Computed values

N on O's site near the interface of amorphous SiO2 on amorphous InGaZnO4 (0.8 Å into the amorphous InGaZnO4 from interface 1, at a site bonded to 1 Ga + 1 In + 1 Si) was studied in TASK (remark: one site in one model; a metastable level in HSE06; the glass itself may hold the carrier; includes a wider rearrangement of the stack; not converged with the cell's size; the same calculation in HSE06 missed its lab check), where its defect level (+3/+2) above E$_{V}$ of a-InGaZnO$_{4}$ equals 2.06 eV and its defect level (+2/+1) above E$_{V}$ of a-InGaZnO$_{4}$ equals 0.57 eV.
Within DFT-HSE06, extra O atom at an interstitial site near the amorphous Al$_{2}$O$_{3}$/amorphous InGaZnO$_{4}$ interface (amorphous Al$_{2}$O$_{3}$ layer, 0.9 Å away from interface 2, bonded to 2 oxygen when the charge is +2 and to 3 aluminum when it is -2) (remark: one site in one model; not converged with the cell's size; this method missed its lab check) is found to have a defect level (0/-2) above E$_{V}$ of a-InGaZnO$_{4}$ of 2.21 eV, a depth of the (0/-2) defect level below the conduction band edge of amorphous InGaZnO$_{4}$ of 0.42 eV, a defect level (0/-2) above E$_{V}$ of a-Al$_{2}$O$_{3}$ of 2.04 eV and a depth of the (0/-2) defect level below the conduction band edge of amorphous Al$_{2}$O$_{3}$ of 3.39 eV.